DFT results

Crystal  Space group  System  Theory  Remark  Result
a-In–Ga–Zn–O with cation ratio In:Ga:Zn = 1:3:6  -  42 Zn atoms, defect-free, melt-quenched sample 2  DFT (r2SCAN)  not checked against measurements; a learned potential made the glass  mean initial-state Zn 1s BE shift of the 28 atoms with 4 O nearest neighbors (vs. the overall Zn mean) 0.00 eV; mean initial-state Zn 1s BE shift of the 12 atoms with 5 O nearest neighbors (vs. the overall Zn mean) -0.10 eV
zinc-blende GaP  F-43m  interstitial Li, in the lowest form on its migration path  hybrid DFT (HSE06)  not checked against measurements  triply degenerate eigenvalue of the elastic dipole tensor (q = +1, EF = Ev, > 0 for dilatation of the crystal) 4.6 eV
gas-phase reaction Cu(hfac)(vtms) → Cu(vtms) + hfac  -  hfac: hexafluoroacetylacetonato, vtms: vinyltrimethylsilane  a collision-limit estimate on ωB97M(2)//PBE0-D3(BJ)  not checked against measurements  log10(k∞,max/s⁻¹) at 200 °C -35.5; log10(k∞,max/s⁻¹) at 300 °C -25.5; log10(k∞,max/s⁻¹) at 400 °C -18.5
α-gallium mononitride  -  oxygen-for-nitrogen substitution (O_N), defect charge +1, conc. 1E20 cm-3, w/o free-carrier scattering, directional avg.  PBEsol (partly with r²SCAN force constants) + T-matrix and Boltzmann transport  the same calculation in r2SCAN missed its lab check on dopants that give free carriers; the defect's scattering is probably a little low  lattice thermal conductivity at 300 K with defect scattering from force-constant changes only 184 W/m-K
gaseous CF2CFCF2  -  name: pentafluoroallyl radical  binary-encounter-Bethe (BEB) theory on Hartree-Fock orbitals with an ωB97M-V threshold  not checked against measurements  electron-impact total ionization cross section (TICS) at 10 eV 0.141 Å²; electron-impact total ionization cross section (TICS) at 12 eV 0.280 Å²; electron-impact total ionization cross section (TICS) at 15 eV 0.580 Å²; electron-impact total ionization cross section (TICS) at 20 eV 1.17 Å²; electron-impact total ionization cross section (TICS) at 30 eV 3.56 Å²; electron-impact total ionization cross section (TICS) at 50 eV 6.72 Å²
cleavage of the Si–F bond in SiF3-F by aqueous NH3  -  with 3 extra explicit water molecules and 1 M etchant, via an associative route other than the lowest route identified  PBE0-D3(BJ)/SMD//B3LYP-D4  this method missed its lab check; rough, as a constrained structure stands in for a saddle  Gibbs free energy of activation ΔG‡ at 25 °C for the greatest climb from the reactants or any previously reached minimum 77.7 kJ/mol
pristine AlN(10-10)  -  surface Al atom (bonded to 3 N, and to C of the adsorbate; 0.1 Å above the adsorbate-free surface's top heavy atom; one of 2 alike) beside reacted GaMe3 (split into CH3Ga (on Al and N) and 2 × CH3 (on Al)), θ = 1.08 nm⁻²  r²SCAN+rVV10  other products may be lower  length of the shortest aluminum–nitrogen bond 1.90 angstrom; maximum Al–N bond length 1.95 angstrom; substrate–adsorbate bond distance d(Al–C) 1.99 angstrom
HfBe2  P6/mmm  r2SCAN structure  HSE06 + Boltzmann transport with a constant mean free path  the same calculation in r2SCAN missed its lab check; the lattice has imaginary phonons at 295 K in one or more functionals  low-field Hall coefficient R0 for H ∥ a at T = 295 K 0.814 ×10⁻¹⁰ m³/C; low-field ordinary Hall coefficient RH at 295 K for B ∥ c 3.39 ×10⁻¹⁰ m³/C; orientationally averaged weak-field ordinary Hall coefficient at 295 K 1.67 ×10⁻¹⁰ m³/C
a-In–Ga–Zn–O with cation ratio In:Ga:Zn = 2:2:1  -  O atom (bonded to 2 In and 1 Ga at 1.89 to 2.12 Å), defect-free, melt-quenched sample 5  HSE06 on r²SCAN geometries  such values missed their lab check; a learned potential made the glass  C_Q(¹⁷O) 5.08 MHz
cluster of 6 Sn atoms on α-cristobalite SiO2(101) with 4.9 surface F per nm²  -  lowest-energy isomer identified, without surface reaction  r²SCAN+rVV10  this method missed its lab check  Eb/n relative to isolated adatoms (positive = attractive) 2.46 eV; energy to remove one atom from the cluster as an isolated adatom 3.42 eV; mean adsorption energy per atom relative to free atoms (positive = exothermic) 2.76 eV; binding energy relative to separate adsorbed clusters of 4 and 2 atoms (positive if bound) 4.18 eV; binding energy relative to separate adsorbed clusters of 3 and 3 atoms (positive if bound) 4.53 eV
fcc Cu/fcc Rh (111) interface  -  bottom layer named first, 16:13 surface-cell coincidence, residual strain ≤ 2.2%, close-packed rows at 14° to those of the preceding crystal  DFT (r2SCAN)  an idealized interface  net Bader charge per unit area of the lower Cu 1.1 e/nm²; Bader charge transfer per unit area, top Rh (positive when this Rh donates electrons) -1.1 e/nm²
molybdenum cluster containing 2 atoms, supported on ruthenium(0001)  -  lowest-energy isomer identified, without surface reaction  RPBE  the same calculation in r2SCAN+rVV10 missed its lab check  Eb/n relative to isolated adatoms (positive = attractive) -0.09 eV; energy to remove one atom from the cluster as an isolated adatom -0.18 eV; formation energy per atom with respect to bulk metal 0.95 eV; mean adsorption energy per atom relative to free atoms (positive = exothermic) 4.70 eV
anatase titanium(IV) oxide  -  barium-for-titanium substitution (Ba_Ti)  DD-RSH-CAM  -  (-2/0) defect level above the top of the valence band 2.70 eV; (-2/0) defect level below the bottom of the conduction band 1.96 eV
amorphous Ga-Zn mixed oxide with a molar Ga-to-Zn ratio of 1:5  -  Zn atom (neighbours O at 1.94, 1.95, 1.98 and 2.02 Å; nearest metal Zn at 2.90 Å; 4.73 Å from the defect) at an O vacancy holding one H (charge 0; as H on metal; the missing O was bonded to 1 Ga and 3 Zn; nearest metals Ga at 1.6 Å, Zn at 2.0 Å, Zn at 2.1 Å, Zn at 2.8 Å and Ga at 3.2 Å)  HSE06 on r²SCAN geometries  a learned potential made the glass; this form is never the stable one in HSE06  Ns↑ − Ns↓ in the atom's PAW sphere 0.002 electrons; p component of the local spin magnetization in the PAW sphere 0.001 electrons; d-projected spin population within the atomic PAW sphere 0.001 electrons
amorphous InGaZnO4 (cooled at 270 K/ps)  -  O atom (bonded to 1 In, 2 Ga and 1 Zn; 2.69 Å from the defect) at interstitial H (charge -1; as a hydroxyl; nearest metals Ga at 2.5 Å, Ga at 2.6 Å, Zn at 2.6 Å, In at 2.7 Å and Ga at 2.8 Å)  HSE06 on r²SCAN geometries  such values missed their lab check; a learned potential made the glass; it may ionize in a larger cell; metals trap two of the electrons, and in HSE06 such forms are almost never as stable as charge +1; includes a lasting rearrangement of the glass  C_Q(¹⁷O) -2.40 MHz
the aqueous cleavage of the Si-O bond of Si(OSiH3)(OH)2-OSiH3 (a cluster model of SiO2) by water (helped by H2SO4)  -  3 further explicit waters, etchant at 1 mol/L, its parts already together, associative path  r²SCAN-D4/SMD//B3LYP-D4  this method missed its lab check  G_rel of the product complex (25 °C, reference: infinitely separated reactants) 35.3 kJ/mol
clean Ir(111)  -  reaction H2 → H* + H*, 1.02 nm² slab cell, gas phase at 10 Pa  transition-state theory on r²SCAN+rVV10  this method missed its lab check on barriers; assumes that the H is carried off; no saddle was found  lg(r_net / s⁻¹) per site, competing pathways excluded, T = 150 °C 5.3; lg(r_net / s⁻¹) per site, competing pathways excluded, T = 250 °C 5.2; lg(r_net / s⁻¹) per site, competing pathways excluded, T = 350 °C 5.2; lg(r_net / s⁻¹) per site, competing pathways excluded, T = 450 °C 5.1
baddeleyite-type hafnium(IV) oxide  -  cobalt-for-hafnium substitution (Co_Hf), charge +2, spin 3/2, about C1 symmetry, nucleus: Co with 6 O at 1.84 to 1.97 Å, part of the defect and with the most spin  DD-PBE0 on HSE06 geometries  transition-metal guests' couplings missed their lab check; a lower, rearranged state exists; the ground state is unsure; the orbital term is left out, and may be large  A_iso(⁵⁹Co) -52.2 MHz; b(⁵⁹Co) (defined by A∥ = a + 2b) -62.8 MHz
the reaction Al(CH3)(Cp)* → Al(Cp)* + CH3* on Al/Sc-terminated Al3Sc(111)  -  -  harmonic transition-state theory on r²SCAN+rVV10//rev-vdW-DF2  the same calculation in rev-vdW-DF2 missed its lab check on barriers  log10(k1/s⁻¹), forward step, T = 200 °C 5.9; log10(k1/s⁻¹), forward step, T = 300 °C 7.0; log10(k1/s⁻¹), forward step, T = 400 °C 7.9; log10 of the backward rate constant in site⁻¹ s⁻¹ at 300 °C and unit coverages 5.5
P/Rh(111) adlayer system with atomic P  -  A = 1.01 nm²  RPBE//rev-vdW-DF2  the surface itself rearranges; lies above a mixture of thinner and denser layers in rev-vdW-DF2  average formation energy per adsorbed species at 17.9 per square nanometre, relative to PH3 and H2 in the gas phase -0.41 eV
clean W(110)  -  reaction [C5H14NSi]* + HfCp(NMe2)3 → NMe2* + [C5H14NSi]Hf(C5H5)(NMe2)2* (HfCp(NMe2)3 = (cyclopentadienyl)tris(dimethylamido)hafnium) at a full inhibitor layer of (dimethylamino)trimethylsilane (bound by SiMe3(NMe2) → SiC5H14N* + ½ H2; 2.0 per nm²), supercell area of 1.48 nm²  r²SCAN+rVV10  not checked against measurements; from a constrained structure, not a true saddle  transition-state energy relative to the separated reactants 2.50 eV; reaction barrier from the adsorbed state 3.18 eV
GeF(OH)2 + OH dissociation channel of the isolated GeF(OH)3 molecule  -  -  PBE0-D3(BJ)//ωB97X-D3(BJ)  not checked against measurements  dissociation energy at 0 K 4.26 eV
oxidative reaction of H2O2 with the Ge–H bond of Ge(GeH3)2(SiH3)–H (a molecular model of SiGe) in aqueous medium  -  +3 explicit H2O, 1 M etchant, 1-step oxidation  r²SCAN-D4/SMD//B3LYP-D4  this method missed its lab check; the change with temperature is unreliable; B3LYP-D4 and ωB97M-V disagree, so the saddle may be misplaced; ωB97M-V's barriers for Ge and SiGe are far above those from measured etch rates  log10 of the per-bond transition state theory rate in s⁻¹ at 80 °C in 1 M etchant -0.9
protonolysis reaction MoOCl3(g) + HI(g) → MoOCl2I(g) + HCl(g)  -  -  ωB97M-V//ωB97X-D3(BJ)  this method missed its lab check on activation energies  H(TS) − H(separated reactants) at 298 K on the doublet (S = 1/2) surface -1.7 kJ/mol